GaSiTe4 (space group #82), substitutional aluminum impurity at the gallium site, on 1 of 8 sublattice sites
functional: HSE
density of states within about 0.4 eV of the Fermi energy: 0.555 states/eV per atom

GdNi2 (space group #227), substitutional lanthanum impurity at the gadolinium site, on 1 of 8 sublattice sites
functional: GGA-PBEsol
density of states within about 0.4 eV of the Fermi energy: 0.682 states/eV per atom
spin polarisation near the Fermi level: -4.52 %
total spin magnetic moment of the cell: 49.56 Bohr magnetons
largest local magnetic moment (spin contribution): 6.990 Bohr magnetons

PdNiIn2Bi (space group #156), neutral bismuth-site vacancy, 30-atom simulation cell
functional: HSE
density of states within about 0.4 eV of the Fermi energy: 0.380 states/eV per atom

Y2RuPt3Ga4 (space group #115), neutral platinum-on-gallium antisite (site 1 of 3), 30-atom simulation cell
functional: HSE
density of states within about 0.4 eV of the Fermi energy: 0.370 states/eV per atom

NbSiSe (space group P4/nmm), As substituting for Si, 1 in 8
functional: rVV10
density of states within about 0.4 eV of the Fermi energy: 0.451 states/eV per atom

NiAuSn4 (space group #14)
functional: LDA
density of states within about 0.4 eV of the Fermi energy: 0.431 states/eV per atom

MgZr2Mo (space group #123)
functional: vdW-DF2
density of states within about 0.4 eV of the Fermi energy: 0.958 states/eV per atom

ordered W0.6Mo0.4Si2 (space group #139), substitutional arsenic impurity at the silicon site (site 3 of 5), dopant: As, 5%
functional: rMGGAC
density of states within about 0.4 eV of the Fermi energy: 0.137 states/eV per atom

LiRaAgAs2 (space group I-4m2), S substituting for As, 1 in 10
functional: SOGGA11
density of states within about 0.4 eV of the Fermi energy: 0.222 states/eV per atom

KFeF3 (space group #221)
functional: WC
density of states within about 0.4 eV of the Fermi energy: 0.658 states/eV per atom
spin polarisation near the Fermi level: -100 %
largest local magnetic moment (spin contribution): 3.639 Bohr magnetons
measured: ordered moment = 4.4 μB (perovskite, for Fe, neutron diffraction)

Ca2Ni12P7 (space group #174), substitutional strontium impurity at the calcium site (15-fold site), on 1 of 4 sublattice sites
functional: MS-B86bl
density of states within about 0.4 eV of the Fermi energy: 0.546 states/eV per atom

AuCu5Sn6 (space group #162)
functional: r²SCAN
density of states within about 0.4 eV of the Fermi energy: 0.318 states/eV per atom

MoN (space group #159)
functional: r²SCAN
density of states within about 0.4 eV of the Fermi energy: 0.363 states/eV per atom

IrNiSi (space group #129), neutral iridium-on-nickel antisite, 24-atom simulation cell
functional: BLYP
density of states within about 0.4 eV of the Fermi energy: 0.762 states/eV per atom

Zr3Au3Cu2 (space group #189), substitutional niobium impurity at the zirconium site, on 1 of 9 sublattice sites
functional: SG4
density of states within about 0.4 eV of the Fermi energy: 0.871 states/eV per atom

Co3Si (space group #194), substitutional palladium impurity at the silicon site, on 1 of 6 sublattice sites
functional: r²SCAN+rVV10
remark: doubtful: the cells may be in different spin or electronic states, so their differences needn't come from the stated change
density of states within about 0.4 eV of the Fermi energy: 0.892 states/eV per atom
total spin magnetic moment of the cell: 26.59 Bohr magnetons